Computed values

Ag$_2$Zn$_2$AlGaSe$_6$ (space group #1) was studied in HSE06, where its lowest optical phonon frequency at Γ (imaginary shown as negative) equals 39.56 cm^-1.
Within r2SCAN, AlSiP (space group #160) (remark: without LO-TO splitting) is found to have a top zone-centre optical mode of 500 cm^-1.
Within GW (G₀W₀@PBE), In$_2$BP$_3$ (space group #119) is found to have a calculated energy band gap of 0.9 eV.
Li$_3$TaO$_4$ (space group #121) (using the Li$_3$VO$_4$ cell parameters) was studied in PBEsol (remark: without LO-TO splitting), where its top zone-centre optical mode equals 842 cm^-1.